Calculated properties

1. V₂AlC [P6₃/mmc], point defect Nᵢ, N at its preferred site, with 3 Al and 2 V in its coordination shell: r²SCAN shortest N-Al distance 1.87 Å, shortest N-V distance 2.01 Å, distance of N from the nearest ideal Al site 1.67 Å